Computed values

At the HSE06 hybrid DFT level, H_i near the SiO2/4H-SiC(1-100) interface (1.8 Å into the 4H-SiC from interface 2, bonded to 1 Si at charge +1, bonded to 1 Si at charge -1) (remark: one site in one model; involves a charge that breaks a bond of the interface's own; the defect moves or rebonds away from this site) shows a total spin moment in charge state -1 of 0.00 μ_B, a minimum bond length at the H atom (H–Si bond), charge state -1 of 1.435 Å and an intrinsic atomic orbital (IAO) partial charge of H in charge state -1 of -0.13 e.
According to LDA on r2SCAN+rVV10 geometries, an unsupported 6-cation-layer Hf0.5Zr0.5O2 (-111) slab cleaved from the monoclinic P21/c phase (Hf/Zr alternating planes, bare surfaces, 2 Nd_Hf and 1 V_O per 44 Å² cell, dopants in the central layers) (remark: not checked against measurements) has a Nd solution energy with hexagonal Nd2O3 as source and monoclinic HfO2 as sink of 0.739 eV per Nd and an absolute value of the change in the vacuum potential jump on dopant incorporation of 0.33 eV.
At the PBE0-D3(BJ)/SMD//B3LYP-D4 level, Si–Si backbond rupture by NH2O⁻ in an aqueous medium at a Si(100) site modeled as SiF2-Si on an edge of a Si10 cage with H termination (3 extra explicit H2O, [etchant] = 1 M, associative pathway) (remark: this method missed its lab check; in ωB97M-V/SMD it lies below a neighboring minimum, so is no barrier from that side) shows a Gibbs free energy of TS3 (H transfer) relative to the separated reactants at 25 °C of -21.8 kJ/mol.
According to HSE06 (partly with r2SCAN force constants) + T-matrix and Boltzmann transport, a tungsten-for-indium substitution (W_In) in cubic indium arsenide (space group F-43m) (charge state +1, 2 unpaired electrons, free-carrier scattering neglected, defect concentration 1 × 10²⁰ cm⁻³) (remark: the same calculation in r2SCAN missed its lab check on dopants that give free carriers; the defect's scattering is probably a little low; leaves out scattering by the defect's spin or reorientation) has an average defect scattering rate of 0.5 THz phonons from the force-constant difference alone of 0.025 ns⁻¹, an average defect scattering rate of 1 THz phonons from the force-constant difference alone of 1.1 ns⁻¹, an average defect scattering rate of 1.5 THz phonons from the force-constant difference alone of 15 ns⁻¹ and an average defect scattering rate of 2 THz phonons from the force-constant difference alone of 51 ns⁻¹.
According to HSEsol, the sodium–magnesium complex (Na_i–Mg_Si) in alpha-quartz silica (space group P3_221) (lowest formation energy configuration for each q) (remark: depends on the cell's size; not checked against measurements) has a relaxation volume of the defect with charge 0 of 36.9 Å3.
At the HSE06 + one-dimensional multiphonon theory level, the zinc–zinc complex (Zn_Si–Zn_Si) in diamond cubic silicon (overall spin moment 2 μB when the defect charge is 0, 1 μB when it is -1) (remark: the spin is unsure; from an extrapolated curve; other routes probably dominate; such values missed their lab check badly, and real capture can be far faster) shows a hole capture cross section by direct multiphonon emission at 300 K for the defect in charge state -1 of 1.8e-16 cm², a hole capture cross section by direct multiphonon emission at 150 K for the defect in charge state -1 of 3.4e-17 cm², a hole capture cross section by direct multiphonon emission at 450 K for the defect in charge state -1 of 5.8e-16 cm², a direct multiphonon rate coefficient for hole capture at T = 300 K into the defect with initial charge q = -1 of 2.8e-09 cm³/s and an activation energy of the hole capture cross section near 300 K for charge state -1 of 0.07 eV.
At the rev-vdW-DF2 level, the loss of one H atom from adsorbed CH3CH2OH to the Mo(110) surface, leaving CH3CHOH* and H*, at a chlorine precoverage of 8.9 atoms per nm² (1.12 nm² surface supercell) (remark: this method missed its lab check on clean surfaces' barriers; the layer rearranges into a higher form than its reference, and a lower one may exist; only an estimate, as no saddle converged) shows a forward barrier Ea,fwd, referenced to the adsorbed reactant of 1.39 eV and a transition-state level on the energy profile, with the gas-phase reactant as zero of 1.14 eV.
At the ωB97M-V//ωB97X-D3(BJ) level, the gas-phase dissociative electron attachment e⁻ + PdCpH → PdH⁻ + Cp (remark: not checked against measurements) shows a thermochemical threshold Eth(0 K) of 0.90 eV.
According to RPBE ΔSCF on r2SCAN+rVV10 geometries, an O atom (bonded to C and Ti) of intact adsorbed Ti(OiPr)4 on bare, unpassivated NiSi(010) (space group No. 62, Pnma setting, b shortest) (surface concentration Γ = 0.44 nm⁻²) (remark: not checked against measurements; the thin slab distorts; the surface is metastable, as it has a lower form; partly dissociated, with a bond stretched by over 18%) has a core-level O 1s binding-energy shift (relative to O bonded to C and Ti in gaseous Ti(OiPr)4, after adding the adsorbate-free surface's work function) of 0.07 eV.
At the HSE06 hybrid DFT level, Mg-doped polar orthorhombic Hf0.75Zr0.25O2 (Pca2₁) with Mg on 3.12% of cation sites and charge-compensating vacancies on 1.56% of O sites (unstressed, disorder represented by a single Hf23Zr8MgO63 quasirandom cell) shows a mean strain-clamped static permittivity, electronic plus ionic of 21.6, an ε11^S (static, a = long axis) of 18.8, an εb at fixed strain (static) of 22.9 and a static dielectric constant parallel to the polarization axis c at constant strain of 23.0.
According to LAK on r2SCAN geometries, an In atom (bonded to 6 O; 3.87 Å from the defect) at an O vacancy (charge +2; the missing O was bonded to 2 In and 2 Zn; nearest metals Zn at 2.2 Å, In at 2.5 Å, Zn at 2.6 Å, In at 2.7 Å and Zn at 3.6 Å) in amorphous indium gallium zinc oxide with an atomic ratio of In:Ga:Zn = 3:1:1 (remark: such values missed their lab check, which had only other elements; a learned potential made the glass) has a nuclear quadrupole interaction constant C_Q(¹¹⁵In) of 139 MHz.
At the RPBE//rev-vdW-DF2 level, Ru(CH2CHCH2)2(cod) adsorbed on Ru(0001) precovered with 7.5 CO per nm² (1.59 nm² cell, cod: 1,5-cyclooctadiene) (remark: the same calculation in rev-vdW-DF2 missed its lab check on clean surfaces) shows an adsorbate binding energy (negative = attractive) of 1.76 eV.